Simulation summary

With r2SCAN+rVV10, we obtain for La-doped antipolar orthorhombic Pbca ZrO$_{2}$ with 6.25% La on the cation sites and 1.56% charge-compensating O vacancies on the O sites (in-plane cell vectors of the polar phase's (001) plane scaled by +3% biaxial strain, own orientation of lowest energy, one special quasi-random Zr$_{30}$La$_{2}$O$_{63}$ cell) an effective CN of La of 6.4, an average bond distance of La to its bonded neighbors of 2.412 Å, an effective CN of Zr of 6.6, an average bond distance of Zr to its bonded neighbors of 2.166 Å, an effective CN of O of 3.3 and an average bond distance of O to its bonded neighbors of 2.169 Å. Calculations on La/Na-substituted SrZrO$_{3}$ in the perovskite structure (1 Sr-site La and 1 Sr-site Na per 8 f.u.) (lowest in energy of the configurations tested, no applied stress, space group Pm) with r2SCAN+rVV10 (remark: not checked against measurements) yield an effective coordination number (ECN) of lanthanum of 7.4, a maximum displacement of lanthanum atoms from their ideal sites of 0.24 Å, an average length of the bonds to sodium of 2.589 Å, a smallest nearest-neighbor distance around Na of 2.436 Å, an effective coordination number (ECN) of sodium of 5.2 and a maximum displacement of sodium atoms from their ideal sites of 0.05 Å. With r2SCAN+rVV10, we obtain for antipolar orthorhombic Pbca ZrO$_{2}$ with cation fractions of 6.25% lanthanum and 3.12% molybdenum (zero stress, one Zr$_{29}$La$_{2}$MoO$_{64}$ special quasirandom structure (SQS)) an effective CN of La of 6.9, an average bond distance of La to its bonded neighbors of 2.384 Å, an effective CN of Zr of 6.7, an average bond distance of Zr to its bonded neighbors of 2.150 Å, an effective CN of Mo of 6.3 and an average bond distance of Mo to its bonded neighbors of 1.971 Å.